DFT results

Within RPBE on rescaled rev-vdW-DF2 geometries, subsurface interstitial B under the Mo(100) surface (1.3 B atoms/nm², most stable site up to 2.15 Å deep) (remark: the same calculation in rev-vdW-DF2 missed its lab check on pure metals; a host atom moved far off its site; metastable, as a structure with a displaced host atom lies lower) is found to have an absorption energy (B taken from gaseous BH3 minus 3/2 H2, negative if exothermic) of -0.48 eV and an energy relative to B on the surface of 1.60 eV.

the reaction Al(CH3)3* → Al(CH3)2* + CH3* on Al/Rh-terminated RhAl(110) precovered with 3.0 PF3 per nm² (1.01 nm² cell) was studied in harmonic transition-state theory on r²SCAN+rVV10//rev-vdW-DF2 (remark: the same calculation in rev-vdW-DF2 missed its lab check on clean surfaces' barriers; a bond is so stretched that an adsorbate may be little more than its pieces; an adsorbed state may be short-lived), where its log10 of the forward rate constant in s⁻¹ (200 °C) equals 12.5, its log10 of the forward rate constant in s⁻¹ (300 °C) equals 12.6 and its log10 of the forward rate constant in s⁻¹ (400 °C) equals 12.6.

The band of the antisymmetric Ga-C stretch of CH2 bonded to C and Ga (one mode per cell) at the reacting site after the step O-H* + GaEt3 → O-GaEt2* + C2H6 on OH-covered monoclinic HfO2(-111) (2.3 terminal OH nm⁻², 2.3 bridging OH nm⁻²) (lateral cell size 1.3 nm²) was studied in PBEsol (remark: not checked against measurements; the product may have lower forms; rough, from few k-points), where its infrared intensity (per cell, summed over both in-plane directions) equals 62 km/mol.

SiH3CH3* → CH3* + SiH3* on F-precovered, Si-terminated Mo3Si(110) (17.7 F/nm²) (simulation cell of 1.35 nm² in the surface plane) was studied in rev-vdW-DF2 (remark: this method missed its lab check on clean surfaces' barriers; the surface itself rearranges; the layer rearranges into a higher form than its reference, and a lower one may exist; only an estimate, as no saddle converged; it binds differently on the clean surface), where its energy of the transition state less that on the clean surface, both relative to the gas equals 4.55 eV.

Within r²SCAN+rVV10, the etch step (*O)2SiF2 + HF(g) + NH3(g) → (*O)SiF3 + *OH + NH3(g) (HF breaking the Si-O back bond, with NH3 as the proton's relay; once the site has reacted with 1 HF) on SiO2(101) (α-cristobalite, 4.9 F/nm²) (periodic slab with a lateral area of 1.63 nm²) (remark: this method missed its lab check on barriers; a barrierless path may exist; a higher saddle may lie on the way; the saddle covers only a later part of the step; the saddle covers only part of the step) is found to have a reverse barrier (from the adsorbed products) of 0.10 eV.

Within r2SCAN, NiGe (Pnma) (MnP prototype, b < a < c setting, [010] tensile loading, other stresses relaxed to zero) is found to have a transverse strain (along [100], at 11.2% tensile strain) of -4.5 %, a transverse strain (along [100], at 11.9% tensile strain) of -4.7 %, a transverse strain (along [100], at 12.2% tensile strain) of -5.4 % and a transverse strain (along [100], at 12.5% tensile strain) of -9.2 %.

Within B3LYP-D4/C-PCM with 12 explicit outer waters, aqueous-phase [Co(C10H13N2O8)(H2O)]− (octahedral, quartet, ligand bound by 2 amine N and 3 carboxyl O, protonated at carboxyl O; ligand, in any protonation state: ethylenediaminetetraacetate) is found to have a mean bond length from Co to the ligand's carboxyl O of 2.099 Å, a mean bond length from Co to the ligand's amine N of 2.234 Å, a mean bond length from Co to water of 2.096 Å, a number of hydrogen bonds donated to the outer waters of 2 and a number of hydrogen bonds accepted from the outer waters of 9.

the F-for-O substitution in amorphous In-Ga oxide with 2 In to every 1 Ga (threefold O site in the pristine host, with Ga at 1.83 Å and In at 2.03 and 2.11 Å) was studied in HSE06 (remark: a learned potential made the glass; not checked against measurements; one site in one model), where its Fermi level, counted upwards from the conduction band minimum, at which the ion takes two electrons and parts into a neutral O vacancy and a distant ion (charge +1) equals 0.85 eV.

Tantalum diffusion via vacancies in RuSi (Pm-3m) (Si-site species + V_Si pair, chemical-potential range cut off by elemental precipitation or spontaneous vacancies, stability against other compounds not imposed) was studied in PBEsol on r²SCAN geometries (remark: the same calculation in r2SCAN missed its lab check; may not be converged with the cell's size; diffusion in real samples may be far faster), where its activation energy of diffusion with equilibrium vacancies (Ru-rich) equals 4.14 eV and its activation energy of diffusion with equilibrium vacancies (Si-rich) equals 5.06 eV.

Within r²SCAN+rVV10, an α-In2Se3-type monolayer of Ga2SSe2 (Se-Ga-S-Ga-Se from the bottom) (uniform polarization reversal at fixed lattice, at the transition state) (remark: not checked against measurements) is found to have a Ga-S distance (Ga with 4 neighbors) of 2.19 Å, a shortest Ga-Se distance (Ga with 4 neighbors) of 2.43 Å, a longest Ga-Se distance (Ga with 4 neighbors) of 2.46 Å, a shortest Ga-S distance (Ga with 6 neighbors) of 2.28 Å, a longest Ga-S distance (Ga with 6 neighbors) of 3.09 Å and a shortest Ga-Se distance (Ga with 6 neighbors) of 2.44 Å.

Rh(EtCp)(cod) adsorbed on Rh(111) precovered with 10.2 H per nm² (1.57 nm² cell, cod: 1,5-cyclooctadiene) was studied in optB88-vdW//rev-vdW-DF2 (remark: the same calculation in rev-vdW-DF2 missed its lab check on clean surfaces), where its adsorption energy (negative if bound) equals -1.50 eV and its change in adsorption energy from the clean surface (positive if weaker) equals 0.13 eV.

Within r²SCAN+rVV10, H-passivated Ge(111) slab, one H per top Ge atom, with 9.6 H per square nanometre adsorbed on it (lateral cell area of 1.25 nm²) (remark: a rebuilt layer, which a real surface needn't reach; this method missed its lab check on level shifts) is found to have a shift of the vacuum level from the unmodified surface (against the potential deep in the slab) of 0.01 eV.

Within r2SCAN, a Ga atom (bonded to 5 O; 3.89 Å from the defect) at an O vacancy with one H 2.0 Å away (charge -1; as H on metal; the missing O was bonded to 2 Ga and 2 Zn; the metals nearest to the vacant site are Ga at 1.5 Å, Zn at 1.6 Å, Ga at 2.0 Å, Zn at 2.7 Å and Zn at 2.8 Å) in amorphous Ga-Zn oxide (Ga:Zn = 2:1) (remark: not checked against measurements; a learned potential made the glass; metals trap two of the electrons; without the cell's charged background, about 0.2 eV higher per unit of positive charge; with the core hole its sign may differ) is found to have an initial-state Ga 1s binding-energy shift (relative to its element's mean in the defect-free film) of 0.01 eV and an initial-state Ga 1s binding-energy shift (relative to the same atom without the defect) of 0.24 eV.

An O atom (bonded to 2 In and 2 Zn; 3.01 Å from the defect) at an O vacancy (charge 0; the missing O was bonded to 1 In, 1 Ga and 2 Zn; nearest metals Ga at 1.6 Å, Zn at 1.7 Å, In at 2.1 Å, Zn at 2.6 Å and Ga at 3.3 Å) in amorphous In-Ga-Zn-O (In:Ga:Zn = 1:1:4) was studied in LAK on r²SCAN geometries (remark: such values missed their lab check; a learned potential made the glass), where its quadrupole coupling C_Q of ¹⁷O equals -2.10 MHz.

Within r²SCAN+rVV10, an unsupported (001) nanosheet of 6 cation layers taken from the θ polymorph of Al2O3 (C2/m) (indexed with a = 11.8 Å, b = 2.9 Å, c = 5.6 Å, slab cell relaxed in plane, per-area values normalized to the as-cut area, no adsorbates) (remark: not checked against measurements) is found to have a surface energy (mean of both faces) of 2.27 J/m2.

Within HSE06, an N vacancy with added 2 H near the interface of Si3N4 on the polar faces of GaN (5.1 Å into the amorphous Si3N4 from interface 1, the Ga face, (0001), of GaN against Si3N4) (remark: one site in one model; the passivant doesn't stay bonded at the defect; includes a wider rearrangement of the stack; this method missed its lab check) is found to have a transition level above valence band of GaN (+3/+2) of 1.32 eV and a transition level above valence band of GaN (+2/+1) of 1.86 eV.